r2SCAN with HSE06 band edges run on 2H-GaP, N atom occupying a P lattice site, at the defect's most favorable μ limit finished: formation energy for E_F in the middle of the band gap = 1.29 eV
HSE06 run on baddeleyite (ZrO2), C–Nb defect pair (C_O–Nb_Zr) (remark: the host may rearrange around C_O–Nb_Zr(+5); C_O–Nb_Zr(+5) may not be converged; the host may rearrange around C_O(+4)) finished: binding energy of the complex (energy cost of separating the pair) for (C_O–Nb_Zr)^+5 formed from C_O^+4 + Nb_Zr^+1 = -0.39 eV
HSE06 run on zircon-type HfSiO4, vacancy–H defect pair (Va_Hf–H_i) (remark: v_Hf–H_i(-5) may not be converged) finished: total spin moment for q = -5 = 0 μ_B
r2SCAN with HSE06 band edges run on RuAl2 (space group Fddd), Al vacancy, in the growth that favours it most finished: energy of formation for net charge 0 with the electron chemical potential at the VBM = 1.94 eV, energy of formation for net charge -1 with the electron chemical potential at the VBM = 1.94 eV, energy of formation for net charge -2 with the electron chemical potential at the VBM = 1.94 eV, energy of formation for net charge -3 with the electron chemical potential at the VBM = 1.96 eV